Simulation summary

WSe<sub>2</sub> (tungsten diselenide), two-dimensional crystal
functional: HSE06
electron affinity: 3.29 eV

GeSc<sub>2</sub>SeTe<sub>3</sub>, two-dimensional crystal
functional: rSCAN
remark: doubtful
electron affinity: 5.24 eV